Calculated properties

Compound & Space group & Case & Theory & Remark & Result \\
\hline
clean Si(001)-2×1 whose outermost atomic layer is As & - & neutral In atom on Si's site, 2.36 nm² surface cell & rev-vdW-DF2//r2SCAN+rVV10 & r2SCAN+rVV10 missed its lab check; includes a rearrangement of the surface & energy of the atom in the third layer under a dimer row relative to the ninth layer 0.26 eV \\
ZnTe & F-43m & P on Zn's site, charge +1, no free-carrier scattering, 1e20 defects/cm³ & r2SCAN + T-matrix and Boltzmann transport & this method missed its lab check on dopants that give free carriers & average inverse relaxation time for phonon-defect scattering at 0.5 THz (mass term only) 0.0065 ns⁻¹; average inverse relaxation time for phonon-defect scattering at 1 THz (mass term only) 0.16 ns⁻¹; average inverse relaxation time for phonon-defect scattering at 1.5 THz (mass term only) 2.1 ns⁻¹; average inverse relaxation time for phonon-defect scattering at 2 THz (mass term only) 8.2 ns⁻¹ \\
Ta4N3 & I4/mmm & Si migration by the interstitial mechanism, vacancy-ordered rock-salt structure & RPBE on r2SCAN geometries & not checked against measurements; a lower path may be missing & E$_{m}$ in the (001) plane 4.17 eV; upper bound on the 3D migration barrier 5.42 eV; highest saddle-point energy along the Si diffusion path relative to bulk Si 7.80 eV \\
amorphous In-Zn oxide (In:Zn = 2:1) & - & O atom (bonded to 4 In; 2.99 Å from the defect) at an O vacancy holding two H (charge +2; as one H on metal and a hydroxyl; the missing O was bonded to 3 In and 1 Zn; nearest metals In at 2.1 Å, In at 2.1 Å, In at 2.6 Å, Zn at 2.9 Å and In at 3.2 Å) & DFT (r2SCAN) & such values missed their lab check; a learned potential made the glass & ¹⁷O quadrupolar coupling constant C_Q 1.68 MHz; asymmetry η$_{Q}$ of the quadrupole coupling tensor 0.60 \\
cubic BAs & - & C atom occupying an As lattice site (C$_{\mathrm{As}}$), charge -1, Td symmetry, local vibrational mode: the 3rd highest of 4, mostly of atoms other than the defect's C, degenerate, in a phonon gap & RPBE at r2SCAN's lattice & its lab check passed, but had no case like this & harmonic vibrational frequency (64-site supercell, single k-point) 569 cm⁻¹ \\
amorphous Al$_{2}$O$_{3}$ film on amorphous In$_{3}$GaZn$_{2}$O$_{8}$ & - & Al atom (bonded to 4 O at 1.77 to 1.82 Å; 2.1 Å from the defect's centre; 2.8 Å into the amorphous Al2O3 from the interface) at an O vacancy (charge +2; 3.3 Å into the amorphous Al2O3 from the interface) in a stack & HSE06 ΔSCF & atoms' shifts narrowly missed their lab check; one small model of the interface; includes a wider rearrangement of the stack; the frozen core made Al's shifts 12% off in test molecules & Al 2p chemical shift relative to the same atom in the absence of the defect 0.98 eV \\
an N vacancy near the interface of SiO2 on Si3N4 & - & 0.7 Å into the amorphous Si3N4 from interface 1 & HISS & one site in one model; a metastable level in HSE06; the defect moves or rebonds away from this site; the same calculation in HSE06 missed its lab check & thermodynamic transition level ε(+1/0) relative to the valence band maximum of amorphous Si$_{3}$N$_{4}$ 4.15 eV \\
amorphous Ga-Zn-O with Ga:Zn = 5:1 & - & O atom (of a hydroxyl; neighbours Ga at 1.83 Å (which has 4 O), Ga at 1.92 Å (3 O); H at 1.054 Å; 1.05 Å from the defect) at interstitial H (charge -1; as a hydroxyl; nearest metals Ga at 2.3 Å, Ga at 2.4 Å, Ga at 2.6 Å, Ga at 2.7 Å and Zn at 3.1 Å) & LAK on r2SCAN geometries & such values missed their lab check; a learned potential made the glass; metals trap two of the electrons & ¹⁷O quadrupolar coupling constant C_Q 5.76 MHz; asymmetry η$_{Q}$ of the quadrupole coupling tensor 0.53 \\
diamond-cubic Ge & Fd$\bar{3}$m & complex of the vacancy and an interstitial O atom (V$_{\mathrm{Ge}}$–O$_{\mathrm{i}}$), total magnetic moment 1 μB for q = -1 and 0 μB for q = -2 & DD-r2SCAN & from an extrapolated curve; such barriers missed their lab check, and real ones can be far lower & classical barrier to hole trapping by the defect in charge state -2, from configuration-coordinate curves 0.38 eV \\
amorphous indium gallium zinc oxide with an atomic ratio of In:Ga:Zn = 2:1:1 & - & O atom (bonded to 3 In and 1 Ga at 2.02 to 2.29 Å), defect-free, melt-quenched sample 8 & HSE06 on r2SCAN geometries & such values missed their lab check; a learned potential made the glass; the sign means little, as η is near 1 & ¹⁷O quadrupolar coupling constant C_Q 2.15 MHz \\
GaS & P6$_{3}$/mmc & β-GaS prototype, stretched along [0001] with all other strains free to relax & r2SCAN+rVV10 & - & separation of the neighboring gallium atoms pulled apart most under tensile loading to 0% strain 2.437 Å; separation of the neighboring gallium atoms pulled apart most under tensile loading to 1% strain 2.442 Å; separation of the neighboring gallium atoms pulled apart most under tensile loading to 1.75% strain 2.443 Å; separation of the neighboring gallium atoms pulled apart most under tensile loading to 2.5% strain 2.441 Å; separation of the neighboring gallium atoms pulled apart most under tensile loading to 3.8% strain 2.447 Å \\
otherwise clean GaN(10-10), with one Sc atom in the nearest like top site that isn't bonded to the site & - & reaction H* + H* → H2(g) (recombinative desorption) at two bonded surface atoms (Ga-H and N-H), 1.32 nm² cell & ωB97M-V//r2SCAN+rVV10 & r2SCAN+rVV10 missed its lab check on barriers & activation energy barrier (E$_{a}$) 2.64 eV; backward barrier from the adsorbed products 0.84 eV \\